DFT results

Formula; Symmetry; System; Method; Remark; Result
Heusler MnCo2Sn; -; point defect Pt_Co, 1 in every 16 substituted; r²SCAN; -; "D(E) averaged from about 0.4 eV below to about 0.4 eV above E_F 0.480 states/eV per atom; spin polarization near E_F 2.50 %; maximum local spin moment 3.524 μB"
Zr3Ni2PdAl3; P-62m; -; LAK; -; D(E) averaged from about 0.4 eV below to about 0.4 eV above E_F 0.474 states/eV per atom
Mn6N; C2/m; neutral N interstitial, 28-atom cell; GGA-PBEsol; -; D(E) averaged from about 0.4 eV below to about 0.4 eV above E_F 1.155 states/eV per atom
Fe2Ni9As; P4/mmm; point defect Bi_As, 1 in every 4 substituted; r²SCAN; -; "D(E) averaged from about 0.4 eV below to about 0.4 eV above E_F 0.649 states/eV per atom; spin polarization near E_F -48.95 %; M_tot per cell 47.14 μB; maximum local spin moment 3.264 μB"
W8Cr; I4/mmm; neutral point defect Cr_W (14-fold site), 27-atom supercell; HISS; -; D(E) averaged from about 0.4 eV below to about 0.4 eV above E_F 0.321 states/eV per atom
TaCoCuAl; P4mm; point defect Fe_Co, 1 in every 8 substituted; HSE12s; -; D(E) averaged from about 0.4 eV below to about 0.4 eV above E_F 0.391 states/eV per atom
W2MoReS8; Imm2; point defect Sb_W, 1 in every 4 substituted; r²SCAN; doubtful: the average over energy may be far from the value at the Fermi level itself, and can even change the other way; D(E) averaged from about 0.4 eV below to about 0.4 eV above E_F 0.334 states/eV per atom
Ru3PtNi3Ge4; P3m1; neutral Pt-on-Ni antisite (site 2 of 3), 33-atom cell; SOGGA; -; D(E) averaged from about 0.4 eV below to about 0.4 eV above E_F 0.717 states/eV per atom
Ca4Ni; R-3m; Co substituting for Ni, 1 in 7; LDA; -; D(E) averaged from about 0.4 eV below to about 0.4 eV above E_F 0.762 states/eV per atom
BaIrNiZn; R3m; point defect Mg_Zn, 1 in every 8 substituted; GGA-PBEsol; -; D(E) averaged from about 0.4 eV below to about 0.4 eV above E_F 0.690 states/eV per atom
SrMg5; P4/mmm; -; LDA; -; D(E) averaged from about 0.4 eV below to about 0.4 eV above E_F 0.515 states/eV per atom
Ta4AlC3 MAX phase; -; point defect Zr_Al, with 25% zirconium; LDA; -; D(E) averaged from about 0.4 eV below to about 0.4 eV above E_F 0.355 states/eV per atom
Mg6GaAl; P4/mmm; neutral point defect Ga_Al, 64-atom supercell; r2SCAN+D3(BJ); doubtful; D(E) averaged from about 0.4 eV below to about 0.4 eV above E_F 0.344 states/eV per atom
BaRuIrGe2; I-4m2; neutral Ge vacancy, 25-atom cell; HSE; -; D(E) averaged from about 0.4 eV below to about 0.4 eV above E_F 0.332 states/eV per atom
TiNb8; I4/mmm; point defect Mo_Nb (next to 6 Nb and 2 Ti), 1 in every 24 substituted; GGA-PBEsol; -; D(E) averaged from about 0.4 eV below to about 0.4 eV above E_F 1.412 states/eV per atom
Nb5VCoRh; Pmm2; -; r²SCAN; -; "D(E) averaged from about 0.4 eV below to about 0.4 eV above E_F 0.925 states/eV per atom; modulus of rigidity (Hill average) 91.47 GPa; Hill-averaged Young's modulus 239.4 GPa; mixing energy relative to Nb6CoRh and V6CoRh in the Pm-3 structure 31.02 meV per atom; ν_VRH 0.309; polycrystalline longitudinal elastic wave velocity v_l 6.138 km s⁻¹"